Computed values

Calculations on GeVO4 (I41md) with r²SCAN+U yield a u_rms of Ge along c at 298 K of 0.049 Å, a square root of the mean-square displacement (MSD) of Ge along an axis normal to c at 298 K of 0.054 Å, a u_rms of V along c at 298 K of 0.054 Å, a square root of the mean-square displacement (MSD) of V along an axis normal to c at 298 K of 0.058 Å, a u_rms of O along c at 298 K of 0.059 Å and a square root of the mean-square displacement (MSD) of O along an axis normal to c at 298 K of 0.066 Å.

Calculations on CaVTeO6 (P-31c) with DFT (r2SCAN) yield a u_rms of O along c at 298 K of 0.091 Å and a square root of the mean-square displacement (MSD) of O along an axis normal to c at 298 K of 0.092 Å.

Calculations on BeSeO3·H2O (P212121) with DFT (r2SCAN) yield a u_rms(Se) along a at 298 K of 0.091 Å, an RMS atomic displacement (Se, b axis, 298 K) of 0.088 Å, a u_rms of Se along c at 298 K of 0.094 Å, a u_rms(O) along a at 298 K of 0.126 Å, an RMS atomic displacement (O, b axis, 298 K) of 0.110 Å and a u_rms of O along c at 298 K of 0.114 Å.

Calculations on BeAl2S4 (I-42m) with DFT (r2SCAN) yield a u_rms of Be along c at 298 K of 0.094 Å, a square root of the mean-square displacement (MSD) of Be along an axis normal to c at 298 K of 0.100 Å, a u_rms of Al along c at 298 K of 0.091 Å, a square root of the mean-square displacement (MSD) of Al along an axis normal to c at 298 K of 0.084 Å, a u_rms of S along c at 298 K of 0.088 Å and a square root of the mean-square displacement (MSD) of S along an axis normal to c at 298 K of 0.089 Å.

Calculations on CsAs3O8 (C2/c) with DFT (r2SCAN) yield a u_rms(O) along a at 298 K of 0.097 Å, an RMS atomic displacement (O, b axis, 298 K) of 0.092 Å and a u_rms of O along c at 298 K of 0.090 Å.

With r²SCAN+U, we obtain for BaMn(PO4)F2 (P21/c) a u_rms(P) along a at 298 K of 0.078 Å, an RMS atomic displacement (P, b axis, 298 K) of 0.085 Å, a u_rms of P along c at 298 K of 0.075 Å, a u_rms(O) along a at 298 K of 0.105 Å, an RMS atomic displacement (O, b axis, 298 K) of 0.107 Å and a u_rms of O along c at 298 K of 0.101 Å.

Calculations on EuPS3 (P21/c) with DFT (r2SCAN) yield a u_rms(Eu) along a at 298 K of 0.125 Å, an RMS atomic displacement (Eu, b axis, 298 K) of 0.111 Å, a u_rms of Eu along c at 298 K of 0.114 Å, a u_rms(P) along a at 298 K of 0.101 Å, an RMS atomic displacement (P, b axis, 298 K) of 0.095 Å and a u_rms of P along c at 298 K of 0.097 Å.

With DFT (r2SCAN), we obtain for Li4TaN3 (Ibca) a u_rms(Li) along a at 298 K of 0.105 Å, an RMS atomic displacement (Li, b axis, 298 K) of 0.104 Å, a u_rms of Li along c at 298 K of 0.103 Å, a u_rms(Ta) along a at 298 K of 0.060 Å, an RMS atomic displacement (Ta, b axis, 298 K) of 0.057 Å and a u_rms of Ta along c at 298 K of 0.057 Å.

Calculations on LaNiBN (P4/nmm) with DFT (r2SCAN) yield a u_rms of La along c at 298 K of 0.082 Å, a square root of the mean-square displacement (MSD) of La along an axis normal to c at 298 K of 0.066 Å, a u_rms of Ni along c at 298 K of 0.072 Å, a square root of the mean-square displacement (MSD) of Ni along an axis normal to c at 298 K of 0.079 Å, a u_rms of B along c at 298 K of 0.092 Å and a square root of the mean-square displacement (MSD) of B along an axis normal to c at 298 K of 0.087 Å.

With r²SCAN+rVV10, we obtain for FeOCl-type ZrNBr a u_rms(Br) along a at 298 K of 0.095 Å, an RMS atomic displacement (Br, b axis, 298 K) of 0.192 Å and a u_rms of Br along c at 298 K of 0.103 Å.

With r²SCAN+U, we obtain for AgMnVO4 (Pnma) a u_rms(Ag) along a at 298 K of 0.144 Å, an RMS atomic displacement (Ag, b axis, 298 K) of 0.118 Å, a u_rms of Ag along c at 298 K of 0.104 Å, a u_rms(Mn) along a at 298 K of 0.108 Å, an RMS atomic displacement (Mn, b axis, 298 K) of 0.113 Å and a u_rms of Mn along c at 298 K of 0.107 Å.

With r²SCAN+U, we obtain for MnFe2Sb2(PO4)6 (R-3) a u_rms of P along c at 298 K of 0.073 Å, a square root of the mean-square displacement (MSD) of P along an axis normal to c at 298 K of 0.066 Å, a u_rms of O along c at 298 K of 0.117 Å and a square root of the mean-square displacement (MSD) of O along an axis normal to c at 298 K of 0.105 Å.

With r²SCAN+rVV10, we obtain for MgAs2Te4 (R-3m) a u_rms of Mg along c at 298 K of 0.125 Å, a square root of the mean-square displacement (MSD) of Mg along an axis normal to c at 298 K of 0.115 Å, a u_rms of As along c at 298 K of 0.134 Å, a square root of the mean-square displacement (MSD) of As along an axis normal to c at 298 K of 0.123 Å, a u_rms of Te along c at 298 K of 0.116 Å and a square root of the mean-square displacement (MSD) of Te along an axis normal to c at 298 K of 0.100 Å.

With r²SCAN+U, we obtain for CoAsO4 (I41md) a u_rms of Co along c at 298 K of 0.041 Å, a square root of the mean-square displacement (MSD) of Co along an axis normal to c at 298 K of 0.049 Å, a u_rms of As along c at 298 K of 0.042 Å, a square root of the mean-square displacement (MSD) of As along an axis normal to c at 298 K of 0.052 Å, a u_rms of O along c at 298 K of 0.052 Å and a square root of the mean-square displacement (MSD) of O along an axis normal to c at 298 K of 0.069 Å.

With r²SCAN+rVV10, we obtain for Sb2Si3O9 (P63/m) a u_rms of Sb along c at 298 K of 0.076 Å, a square root of the mean-square displacement (MSD) of Sb along an axis normal to c at 298 K of 0.082 Å, a u_rms of Si along c at 298 K of 0.085 Å, a square root of the mean-square displacement (MSD) of Si along an axis normal to c at 298 K of 0.068 Å, a u_rms of O along c at 298 K of 0.121 Å and a square root of the mean-square displacement (MSD) of O along an axis normal to c at 298 K of 0.101 Å.

Calculations on ZnGaAlO4 (Imma) with DFT (r2SCAN) yield a u_rms(Zn) along a at 298 K of 0.066 Å, an RMS atomic displacement (Zn, b axis, 298 K) of 0.067 Å, a u_rms of Zn along c at 298 K of 0.066 Å, a u_rms(Ga) along a at 298 K of 0.062 Å, an RMS atomic displacement (Ga, b axis, 298 K) of 0.055 Å and a u_rms of Ga along c at 298 K of 0.060 Å.

With r²SCAN+U, we obtain for BaMn2O4 (P21/m) a u_rms(O) along a at 298 K of 0.073 Å, an RMS atomic displacement (O, b axis, 298 K) of 0.102 Å and a u_rms of O along c at 298 K of 0.077 Å.

Calculations on AgScSi2O6 (C2/c) with DFT (r2SCAN) yield a u_rms(Ag) along a at 298 K of 0.161 Å, an RMS atomic displacement (Ag, b axis, 298 K) of 0.096 Å, a u_rms of Ag along c at 298 K of 0.120 Å, a u_rms(Sc) along a at 298 K of 0.068 Å, an RMS atomic displacement (Sc, b axis, 298 K) of 0.068 Å and a u_rms of Sc along c at 298 K of 0.070 Å.

With DFT (r2SCAN), we obtain for Na3Al(HPO4)(PO4)(OH) (C2/m) a u_rms(O) along a at 298 K of 0.097 Å, an RMS atomic displacement (O, b axis, 298 K) of 0.100 Å and a u_rms of O along c at 298 K of 0.102 Å.

With r²SCAN+U, we obtain for MnAsO4 (P21/c) a u_rms(Mn) along a at 298 K of 0.088 Å, an RMS atomic displacement (Mn, b axis, 298 K) of 0.079 Å, a u_rms of Mn along c at 298 K of 0.069 Å, a u_rms(As) along a at 298 K of 0.066 Å, an RMS atomic displacement (As, b axis, 298 K) of 0.064 Å and a u_rms of As along c at 298 K of 0.070 Å.

With DFT (r2SCAN), we obtain for CaTi(BO3)2 (R-3) a u_rms of Ca along c at 298 K of 0.081 Å, a square root of the mean-square displacement (MSD) of Ca along an axis normal to c at 298 K of 0.088 Å, a u_rms of Ti along c at 298 K of 0.074 Å, a square root of the mean-square displacement (MSD) of Ti along an axis normal to c at 298 K of 0.063 Å, a u_rms of B along c at 298 K of 0.080 Å and a square root of the mean-square displacement (MSD) of B along an axis normal to c at 298 K of 0.069 Å.

Calculations on D022 VAl3 (I4/mmm) with DFT (r2SCAN) yield a u_rms of V along c at 298 K of 0.055 Å, a square root of the mean-square displacement (MSD) of V along an axis normal to c at 298 K of 0.057 Å, a u_rms of Al along c at 298 K of 0.072 Å and a square root of the mean-square displacement (MSD) of Al along an axis normal to c at 298 K of 0.068 Å.

With r²SCAN+U, we obtain for CoSiO3 orthopyroxene a u_rms(O) along a at 298 K of 0.077 Å, an RMS atomic displacement (O, b axis, 298 K) of 0.078 Å and a u_rms of O along c at 298 K of 0.085 Å.

Calculations on ZnNiAl4O8 (R3m) with r²SCAN+U yield a u_rms of O along c at 298 K of 0.066 Å and a square root of the mean-square displacement (MSD) of O along an axis normal to c at 298 K of 0.065 Å.

Calculations on GaSiAsSe (P3m1) with r²SCAN+rVV10 yield a u_rms of Ga along c at 298 K of 0.121 Å, a square root of the mean-square displacement (MSD) of Ga along an axis normal to c at 298 K of 0.100 Å, a u_rms of Si along c at 298 K of 0.119 Å, a square root of the mean-square displacement (MSD) of Si along an axis normal to c at 298 K of 0.091 Å, a u_rms of As along c at 298 K of 0.118 Å and a square root of the mean-square displacement (MSD) of As along an axis normal to c at 298 K of 0.091 Å.

With DFT (r2SCAN), we obtain for SrMg2Pd (Cmcm) a u_rms(Sr) along a at 298 K of 0.119 Å, an RMS atomic displacement (Sr, b axis, 298 K) of 0.109 Å, a u_rms of Sr along c at 298 K of 0.125 Å, a u_rms(Mg) along a at 298 K of 0.115 Å, an RMS atomic displacement (Mg, b axis, 298 K) of 0.131 Å and a u_rms of Mg along c at 298 K of 0.112 Å.

Calculations on BaNd2ZnO5 (I4/mcm) with DFT (r2SCAN) yield a u_rms of O along c at 298 K of 0.088 Å and a square root of the mean-square displacement (MSD) of O along an axis normal to c at 298 K of 0.094 Å.

Calculations on UB2O6 (C2/c) with r²SCAN+rVV10 yield a u_rms(O) along a at 298 K of 0.101 Å, an RMS atomic displacement (O, b axis, 298 K) of 0.099 Å and a u_rms of O along c at 298 K of 0.134 Å.

With DFT (r2SCAN), we obtain for ScNi4As2 (P42/mnm) a u_rms of Sc along c at 298 K of 0.084 Å, a square root of the mean-square displacement (MSD) of Sc along an axis normal to c at 298 K of 0.084 Å, a u_rms of Ni along c at 298 K of 0.075 Å, a square root of the mean-square displacement (MSD) of Ni along an axis normal to c at 298 K of 0.081 Å, a u_rms of As along c at 298 K of 0.063 Å and a square root of the mean-square displacement (MSD) of As along an axis normal to c at 298 K of 0.076 Å.

Calculations on tetragonal CsPb2Cl5 (I4/mcm) with r²SCAN+rVV10 yield a u_rms of Cs along c at 298 K of 0.140 Å, a square root of the mean-square displacement (MSD) of Cs along an axis normal to c at 298 K of 0.157 Å, a u_rms of Pb along c at 298 K of 0.170 Å, a square root of the mean-square displacement (MSD) of Pb along an axis normal to c at 298 K of 0.136 Å, a u_rms of Cl along c at 298 K of 0.155 Å and a square root of the mean-square displacement (MSD) of Cl along an axis normal to c at 298 K of 0.143 Å.

With r²SCAN+rVV10, we obtain for Nb3Te2 (I4/mmm) a u_rms of Nb along c at 298 K of 0.097 Å, a square root of the mean-square displacement (MSD) of Nb along an axis normal to c at 298 K of 0.070 Å, a u_rms of Te along c at 298 K of 0.099 Å and a square root of the mean-square displacement (MSD) of Te along an axis normal to c at 298 K of 0.082 Å.

With DFT (r2SCAN), we obtain for FeTh2S5 (C2/c) a u_rms(Fe) along a at 298 K of 0.107 Å, an RMS atomic displacement (Fe, b axis, 298 K) of 0.105 Å, a u_rms of Fe along c at 298 K of 0.108 Å, a u_rms(Th) along a at 298 K of 0.080 Å, an RMS atomic displacement (Th, b axis, 298 K) of 0.089 Å and a u_rms of Th along c at 298 K of 0.078 Å.